DFT results

## amorphous SiO2 with 4.1 OH per nm², band of the bend of OH bonded to Si (mixed with the motion of the slab's own bonds; Si-O stretch of OH bonded to Si; the 2nd highest in wavenumber of 3 such; one mode per cell) at the reacting site before the step O-H* + Si(nPr)(OMe)3 → O-Si(nPr)(OMe)2* + MeOH, 1.5 nm² cell
DFT (PBEsol) results
remark: such values missed their lab check in r2SCAN+rVV10; one small patch, and a learned potential made the glass; less sure, as it couples to atoms that were held
vibrational frequency in the harmonic approximation: 853 cm⁻¹

## IGZO (InGaZnO4) in P2/m, Cr_Ga, Ga and Zn ordered in rows, charge +2, spin 1/2, about Cs symmetry, nucleus: O with 1 Cr at 1.63 Å and 2 Zn at 2.16 Å, 1.63 Å from the atom with the most spin
hybrid DFT (HSE06) results
¹⁷O A-tensor eigenvalue of smallest magnitude: -1.92 MHz
¹⁷O HFC principal value Aii (second largest in magnitude): 3.97 MHz
¹⁷O A-tensor eigenvalue of largest magnitude: 21.8 MHz
A_iso^core(¹⁷O): -16.1 MHz